DFT results

According to r²SCAN, interstitial H (Hᵢ) in MoWBe₂N₄ (space group Pmn2₁, No. 31) has a V(host + one H atom) − V(host) of 3.3 Å^3 and a change in total magnetic moment of the cell on adding one H atom of 0.00 μ_B. According to r²SCAN, interstitial H (Hᵢ) in ordered In₀.₂₅Al₀.₇₅N (space group I-42m, No. 121) has a V(host + one H atom) − V(host) of 6.8 Å^3 and a change in total magnetic moment of the cell on adding one H atom of 0.00 μ_B. According to r²SCAN, interstitial H in BeGa2SnAs4 (space group I-4) has a V(host + one H atom) − V(host) of 17.6 Å^3. At the r²SCAN level, interstitial H (Hᵢ) in ordered CoSn₀.₅Ge₀.₅ (space group P2₁/c, No. 14) (remark: in a cell of 16 atoms) shows a V(host + one H atom) − V(host) of 0.7 Å^3. At the r²SCAN level, interstitial H (Hᵢ) in Al₂GaP₃ (space group Cc, No. 9) shows a V(host + one H atom) − V(host) of 7.8 Å^3 and a change in total magnetic moment of the cell on adding one H atom of 0.00 μ_B. At the r²SCAN level, interstitial H (Hᵢ) in ordered In₀.₅Al₁.₅O₃ (space group R3, No. 146) shows a V(host + one H atom) − V(host) of 7.3 Å^3 and a change in total magnetic moment of the cell on adding one H atom of 0.00 μ_B. According to r²SCAN, interstitial H (Hᵢ) in cubic dicalcium germanide has a V(host + one H atom) − V(host) of -1.3 Å^3 and a change in total magnetic moment of the cell on adding one H atom of 0.00 μ_B.